Within PBEsol on r2SCAN geometries, Co on Al's site at the top of the slip by 1/6[11-2] on (111) in Al (Fm-3m) (remark: not checked against measurements) is found to have a ΔE$_{seg}$ (site adjacent to the fault plane, nearest position, negative = segregation favored) of 0.027 eV and a ΔE$_{seg}$ (most favorable site near the fault, negative = segregation favored) of -0.044 eV.

Within RPBE on rescaled rev-vdW-DF2 geometries, Pt_Si in δ-Ni$_2$Si(100) (Ni termination, depth 0.6 Å) (cell edges b₀ < a₀ < c₀) (remark: the same calculation in rev-vdW-DF2 missed its lab check on pure metals) is found to have an E$_{seg}$ (vs. equivalent site 3.5 Å deep, negative when this site is preferred) of -0.19 eV.

In on Al's site at the I1 stacking fault on (0001) in AlN (P6$_3$mc) (in the q = 0 charge state) was studied in HSE06 on r2SCAN geometries (remark: not checked against measurements), where its ΔE$_{seg}$ (site adjacent to the fault plane, nearest position, negative = segregation favored) equals -0.085 eV and its ΔE$_{seg}$ (most favorable site near the fault, negative = segregation favored) equals -0.103 eV.

Within PBEsol on r2SCAN geometries, As on Ge's site at the intrinsic stacking fault on (111) in Ge (Fd-3m) (in the q = +1 charge state) (remark: not checked against measurements) is found to have a ΔE$_{seg}$ (site adjacent to the fault plane, nearest position, negative = segregation favored) of -0.033 eV.

Within PBEsol on rescaled r2SCAN geometries (VASP), Sn on Si's site at the intrinsic stacking fault on (111) in SiC (F-43m) (in the q = 0 charge state) (remark: not checked against measurements) is found to have a ΔE$_{seg}$ (site adjacent to the fault plane, nearest position, negative = segregation favored) of -0.035 eV.

Si on Ga's site at the prismatic stacking fault on (11-20) in GaN (P6$_3$mc) (displacement vector 1/2[1-101], charge state +1) was studied in HSE06 on r2SCAN geometries (remark: not checked against measurements), where its ΔE$_{seg}$ (site adjacent to the fault plane, nearest position, negative = segregation favored) equals 0.017 eV and its ΔE$_{seg}$ (most favorable site near the fault, negative = segregation favored) equals -0.208 eV.

Interstitial B at the coherent twin boundary on (111) in Cu (Fm-3m) was studied in r2SCAN (remark: not checked against measurements), where its ΔE$_{seg}$, most favourable site in the fault, negative values favouring segregation equals -0.071 eV.

Within BEEF-vdW on rescaled rev-vdW-DF2 geometries, Ga_Mo in Mo(100) (site depth 3.0 Å) (remark: the same calculation in rev-vdW-DF2 missed its lab check on pure metals; reference state: run without spin, though it may be magnetic) is found to have an E$_{seg}$ (vs. equivalent site 4.6 Å deep, negative when this site is preferred) of -0.48 eV.

Zr on In's site at the antiphase boundary on (110) in InP (F-43m) (after in-plane rigid-body translation from the ideal configuration, in the +1 charge state) was studied in PBEsol on r2SCAN geometries (remark: not checked against measurements; the reference site may not be converged), where its ΔE$_{seg}$ (site adjacent to the fault plane, nearest position, negative = segregation favored) equals 0.843 eV and its ΔE$_{seg}$ (most favorable site near the fault, negative = segregation favored) equals -0.031 eV.

Pb on Rh's site at the intrinsic stacking fault on (111) in Rh (Fm-3m) was studied in RPBE on r2SCAN geometries (remark: not checked against measurements), where its ΔE$_{seg}$ (site adjacent to the fault plane, nearest position, negative = segregation favored) equals -0.086 eV.

Cu on Al's site at the antiphase boundary on (110) in NiAl (Pm-3m) (shift vector 1/2[1-11], laterally offset from the ideal fault structure) was studied in PBEsol on r2SCAN geometries (remark: not checked against measurements), where its ΔE$_{seg}$ (site adjacent to the fault plane, nearest position, negative = segregation favored) equals -0.122 eV.

Interstitial O at the I2 stacking fault on (0001) in Re (P6$_3$/mmc) was studied in RPBE on r2SCAN geometries (remark: not checked against measurements), where its ΔE$_{seg}$, most favourable site in the fault, negative values favouring segregation equals -0.074 eV.